Simulation summary

Task: estimate the r²SCAN result for the (114) surface of Co3Ga2Sn2 (space group Immm).
Answer: surface energy per unit area 1.07 J m⁻²

Q: What does r²SCAN+rVV10 give for Al$_2$BiSb(1 1 6) surface (space group I$\bar{4}$2d, tetragonal)?
A: The surface energy per unit area is 0.75 J m⁻².

Task: estimate the r²SCAN+U result for MnGaF$_5$(0 1 0) surface (space group C2/c, monoclinic).
Answer: surface energy per unit area 0.56 J m⁻²

Task: estimate the r²SCAN result for Zn$_2$Si$_2$As$_3$P(0 0 1) surface (space group C2, monoclinic).
Answer: surface energy per unit area 0.88 J m⁻²

Q: What does r²SCAN give for orthorhombic lithium magnesium nitride(0 1 1) surface?
A: The surface energy per unit area is 0.95 J m⁻².

Q: What does r²SCAN give for full-Heusler Sr$_2$AuBi(1 1 0) surface?
A: The surface energy per unit area is 0.54 J m⁻².

Task: estimate the r²SCAN+rVV10 result for Ge$_3$SiTe$_4$(2 1 0) surface (space group Pm$\bar{3}$m, cubic).
Answer: surface energy per unit area 0.43 J m⁻²

Q: What does r²SCAN+rVV10 give for Rb$_3$Hg$_4$Bi$_2$(1 1 2) surface (space group C2/m, monoclinic)?
A: The surface energy per unit area is 0.35 J m⁻².

Q: What does r²SCAN give for Fe$_2$Be(1 0 3) surface (space group I4/mcm, tetragonal)?
A: The surface energy per unit area is 2.79 J m⁻².

Q: What does GGA-PBEsol give for Sm$_2$FeGe$_4$(1 1 5) surface (space group Amm2, orthorhombic)?
A: The surface energy per unit area is 1.24 J m⁻².

Task: estimate the r²SCAN result for Sm$_3$Au$_3$Bi$_4$(1 1 0) surface (space group I$\bar{4}$3d, cubic) (remark: may be polar).
Answer: surface energy per unit area 0.86 J m⁻²

Q: What does r²SCAN give for the (331) surface of Zr2Al3 (space group Fdd2)?
A: The surface energy per unit area is 1.91 J m⁻².

Q: What does r²SCAN give for the (11-1) surface of Fe8Co2Cu (space group C2/m)?
A: The surface energy per unit area is 2.66 J m⁻².

Task: estimate the r²SCAN result for the (131) surface of TiTaSi (space group Fmmm).
Answer: surface energy per unit area 2.57 J m⁻²

Q: What does r²SCAN give for the (110) surface of W3Co3N (space group Fd-3m)?
A: The surface energy per unit area is 2.95 J m⁻².

Q: What does r²SCAN give for La$_2$Co$_2$O$_3$S$_2$(0 0 1) surface (space group I4/mmm, tetragonal)?
A: The surface energy per unit area is 0.92 J m⁻².

Task: estimate the r²SCAN result for the (11-20) surface of CaZnOS (space group P63mc).
Answer: surface energy per unit area 0.83 J m⁻²

Q: What does r²SCAN give for Sc$_3$Sn(30$\bar{3}$1) surface (space group P6$_3$/mmc, hexagonal)?
A: The surface energy per unit area is 1.19 J m⁻².

Task: estimate the r²SCAN result for the (001) surface of NaPt3O6 (space group Cmmm).
Answer: surface energy per unit area 1.56 J m⁻²

Task: estimate the r²SCAN result for La$_3$Ni$_{13}$B$_2$(0001) surface (space group P6/mmm, hexagonal).
Answer: surface energy per unit area 1.72 J m⁻²

Q: What does r²SCAN+rVV10 give for the (111) surface of Li2CuSb (space group F-43m) (remark: may be polar)?
A: The surface energy per unit area is 0.74 J m⁻².

Task: estimate the r²SCAN+rVV10 result for the (1 1 0) surface of realgar (tetraarsenic tetrasulfide) (space group P2$_1$/c, monoclinic).
Answer: surface energy per unit area 0.19 J m⁻²

Q: What does r²SCAN+rVV10 give for the (001) surface of Pb2TiO(SeO3)2ClF (space group P21)?
A: The surface energy per unit area is 0.43 J m⁻².

Task: estimate the r²SCAN result for In$_4$SeS$_5$(1 1 0) surface (space group Imma, orthorhombic).
Answer: surface energy per unit area 0.38 J m⁻²